evGW0@r2SCAN predicts that VSc2AsO8 (Amm2) ((001) biaxial strain, ε = +0.75%) has a photon energy at which the absorption coefficient reaches 10 μm⁻¹ of 6.788 eV, a reflectivity at 589 nm of 8.742 %, a n at 589 nm of 1.840, a 589 nm extinction coefficient of 0.000, a n at 193 nm of 2.338 and a 193 nm extinction coefficient of 0.020. rev-vdW-DF2 gives SbN9 (R-3) a photon energy at which the absorption coefficient reaches 10 μm⁻¹ of 3.343 eV, a reflectivity at 589 nm of 18.90 %, a n at 589 nm of 2.538, a 589 nm extinction coefficient of 0.000, a n at 193 nm of 0.950 and a 193 nm extinction coefficient of 1.964. r²SCAN predicts that NiWO4 (P2/c) (+2% biaxial strain in the (010) plane) has a photon energy at which the absorption coefficient reaches 10 μm⁻¹ of 3.025 eV, a reflectivity at 589 nm of 22.93 %, a n at 589 nm of 2.836, a 589 nm extinction coefficient of 0.064, a n at 193 nm of 1.642 and a 193 nm extinction coefficient of 1.199. HSE12s predicts that ordered Sr0.5Ca0.5Te2 (P4/nbm) has a photon energy at which the absorption coefficient reaches 10 μm⁻¹ of 2.193 eV, a reflectivity at 589 nm of 35.03 %, a n at 589 nm of 3.886, a 589 nm extinction coefficient of 0.225, a n at 193 nm of 1.811 and a 193 nm extinction coefficient of 2.249. r²SCAN gives PbBF5 (Pmn2_1) a photon energy at which the absorption coefficient reaches 10 μm⁻¹ of 6.152 eV, a reflectivity at 589 nm of 6.047 %, a n at 589 nm of 1.652, a 589 nm extinction coefficient of 0.000, a n at 193 nm of 2.266 and a 193 nm extinction coefficient of 0.896. HSE06+D3 gives ordered In0.5Al0.5Cl3 (C2) (ε_[100] = +0.5%, uniaxial) a photon energy at which the absorption coefficient reaches 10 μm⁻¹ of 5.637 eV, a reflectivity at 589 nm of 7.908 %, a n at 589 nm of 1.782, a 589 nm extinction coefficient of 0.000, a n at 193 nm of 2.036 and a 193 nm extinction coefficient of 0.364. TASK gives ZnHg2SeTe2 (P3m1) (external pressure of 4 GPa) a photon energy at which the absorption coefficient reaches 10 μm⁻¹ of 2.008 eV, a reflectivity at 589 nm of 30.01 %, a n at 589 nm of 3.306, a n at 193 nm of 2.098 and a 193 nm extinction coefficient of 1.912. In experiments on Li3N (P6/mmm), the refractive index is 2.12 (at 589 nm). B1WC predicts that Li3N (lithium nitride) (P6/mmm) has a photon energy at which the absorption coefficient reaches 10 μm⁻¹ of 2.757 eV, a reflectivity at 589 nm of 18.16 %, a n at 589 nm of 2.485, a 589 nm extinction coefficient of 0.002, a n at 193 nm of 1.009 and a 193 nm extinction coefficient of 0.537.